Compound	Theory	Adatom–Pt bond length (shortest) at the lowest-barrier diffusion transition state [Å]	Elevation above the unadsorbed surface's outermost atom at the activated state of the easiest hop [Å]	net Bader charge at the saddle point of the lowest-energy hopping path [e]	Unsigned Hirshfeld spin moment of the adatom in the transition state for the easiest hop [Bohr magnetons]
isolated Mo adatom on Pt(111) under 1.5% biaxial tensile strain	GGA-PBEsol	2.30	1.53	0.96	0.00